Calculated properties

When As2 Mo2 O1 (R3̄m, No. 166) is calculated with DFT (PBEsol), the unit-cell parameter a is 4.228 angstrom, the c lattice constant is 18.94 angstrom, the ρ is 6.077 g/cm3, the average distance from each atom to its closest neighbor is 2.108 angstrom and the minimum atomic pair distance r_min is 1.886 angstrom.

When indium arsenide (InAs) is calculated with DFT (PBEsol), the unit-cell parameter a is 6.091 angstrom. When InAs (F-43m) is measured, a = 6.06 Å (unstrained).

When In1 N6 Sc2 Y3 (P3m1, No. 156) is calculated with DFT (r2SCAN), the unit-cell parameter a is 3.354 angstrom and the c lattice constant is 16.26 angstrom.

We ran DFT (PBEsol) on Ca1 Mg5 Te6 (Cm, No. 8) and found that its unit-cell parameter a is 24.36 angstrom, its b is 4.617 angstrom, its c lattice constant is 7.437 angstrom and its conventional-cell β is 90.22 °.

When C1 O2 Si2 (I4̄m2, No. 119) is calculated with PBE+D3(BJ), the unit-cell parameter a is 2.944 angstrom, the c lattice constant is 12.39 angstrom, the ρ is 3.098 g/cm3, the average distance from each atom to its closest neighbor is 1.718 angstrom and the mean interatomic distance between silicon and its 4 nearest neighbouring atoms is 1.762 angstrom.

When a Sb-for-Te substitution (Sb_Te) in Mo1 Se1 Te1 (P6̄m2, No. 187) (site fraction 1/8) is calculated with r2SCAN+D3(BJ), the unit-cell parameter a is 3.400 angstrom, the c lattice constant is 13.63 angstrom, the average distance from the dopant site to its 3 nearest neighbors is 2.758 angstrom and the per-atom volume change ΔV/V0 is -0.335 %.

We ran DFT (PBEsol) on a Ga-for-Sn substitution (Ga_Sn) (4-fold site) in C2 Ge3 Si3 Sn2 (Cm, No. 8) (site fraction 1/6) and found that its unit-cell parameter a is 6.386 angstrom, its b is 3.687 angstrom, its c lattice constant is 15.88 angstrom, its ⟨dNN⟩ at the dopant site is 1.981 angstrom and its per-atom volume change ΔV/V0 is -2.140 %.

When tin carbide (SnC) (P6₃mc, No. 186) is calculated with DFT (r2SCAN), the unit-cell parameter a is 3.569 angstrom and the c lattice constant is 11.67 angstrom.

We ran DFT (PBE) on Sb4 Se1 Te5 (P1, No. 1) and found that its unit-cell parameter a is 4.287 angstrom, its b is 7.425 angstrom and its c lattice constant is 10.80 angstrom.

We ran DFT (PBE) on fluorite-type cobalt disilicide and found that its unit-cell parameter a is 5.372 angstrom. When it is measured, a = 5.367 Å (CaF2 type (C1), X-ray diffraction).

We ran DFT (PBE) on KLaTi2O6 (Amm2) and found that its unit-cell parameter a is 7.857 angstrom, its b is 5.584 angstrom and its c lattice constant is 5.605 angstrom.

We ran DFT (r2SCAN) on Cd3 Hg3 S1 Te5 (Cm, No. 8) and found that its unit-cell parameter a is 16.95 angstrom, its b is 4.574 angstrom and its c lattice constant is 10.85 angstrom.